Simulation summary

rev-vdW-DF2 run on Si(110) surface with all other sites capped by H, band of the bend of H bonded to two Si (one mode per cell) at the reacting site after the step SiH2Cl* → SiH* + HCl(g) (at two bonded surface atoms (Ge-SiH2Cl and Ge-H)), 1.3 nm² cell (remark: the product may have lower forms) finished: harmonic wavenumber = 647 1/cm
PBEsol at r²SCAN's lattice run on alpha-aluminum(III) oxide, Vac_Al–C_Al center, charge -3, C3 symmetry, local vibrational mode: the 2nd highest of 2 (remark: its lab check passed, but had no case like this) finished: harmonic wavenumber = 946 1/cm